Calculated properties

r2SCAN predicts that Li3YAs2 (space group P-3m1) has a volumetric mass density of 4.12 g/cm3, a formation energy with respect to competing phases of -6 meV/atom and a cohesive energy of 3.59 eV atom⁻¹.

As measured, GaSb (F-43m) has a density of 5.619 g/cm³ (single crystal, 293 K) and a cohesive energy of 139 kcal/mol (four-coordinate structure). r2SCAN predicts that zinc-blende gallium antimonide (space group #216) has a volumetric mass density of 5.52 g/cm3, a formation energy with respect to competing phases of -235 meV/atom and a cohesive energy of 2.93 eV atom⁻¹.

PBEsol gives Be3Os2Si (space group #5) a volumetric mass density of 11.23 g/cm3 and an electronic density of states at the Fermi level N(EF) of 0.72 per eV per atom.

HSE06 predicts that Ba2Ca7B18S36 (space group P-3) has a volumetric mass density of 2.30 g/cm3.